Simulation summary

At the DFT-r2SCAN level, RuSi (space group Pm-3m) (stretched equally in all directions within (100), thickness unconstrained) (remark: past the first instability in r2SCAN) shows a normal stress σ along the in-plane [010] direction at the highest point of the stress-strain curve (σ > 0 in tension) of 43.1 GPa, a tension-positive in-plane direct stress at right angles to [010] at the highest stress reached of 43.1 GPa, a shortest Ru–Ru bond length at peak stress among bonds present in the unstrained crystal of 2.75 angstrom, a d_max(Ru–Ru) at peak stress over the neighbour pairs of the undeformed lattice of 3.32 angstrom, a shortest Si–Si bond length at peak stress among bonds present in the unstrained crystal of 2.75 angstrom and a d_max(Si–Si) at peak stress over the neighbour pairs of the undeformed lattice of 3.32 angstrom.
At the DFT-r2SCAN level, AlAs (space group F-43m) (in biaxial tension in (100), equal strains in the plane, free along its normal) shows a normal stress σ along the in-plane [010] direction at the highest point of the stress-strain curve (σ > 0 in tension) of 14.7 GPa, a tension-positive in-plane direct stress at right angles to [010] at the highest stress reached of 14.7 GPa, a smallest aluminum–arsenic separation at maximum stress between atoms that were neighbours at zero strain of 2.66 angstrom and a length of the longest original Al–As bond at the stress maximum of 2.66 angstrom.